Calculated properties

Task: estimate the r²SCAN+rVV10 result for Li2HgSiTe4 in I-42m.
Answer: enthalpy of formation -0.51 eV per atom

Q: What does r²SCAN give for Nd2VO4(PO4) in Pc?
A: The enthalpy of formation is -3.23 eV per atom.

Task: estimate the HSE06 result for SrPb3Ti4O12 in I4mm.
Answer: enthalpy of formation -2.60 eV per atom

Q: What does r²SCAN give for PbPO3F in Cc?
A: The enthalpy of formation is -2.30 eV per atom.